We ran r2SCAN+U on rhombohedral scandium tungsten oxide ScWO3 in R-3 and found that its shear elastic modulus is 57 GPa and its Young's modulus is 156 GPa.